Calculated properties

ScSb2Se2S2Br (space group No. 12); HSE06+D3(BJ); cell volume per atom: 23 A^3/atom
Hg3ZnS2Te2 (space group No. 25), -2.4% biaxial strain in the (001) plane; r²SCAN+D3(BJ); elastic strain energy: 4.963 meV per atom; average in-plane normal stress (+ tensile, − compressive): -1.194 GPa
In2GaP2As (space group No. 5); OFR2; calculated bandgap: 0.6 eV
ZrPtS2Se2 (space group No. 156); r²SCAN+D3(BJ); softest optical mode frequency at q = 0 (negative if unstable): 28.89 1/cm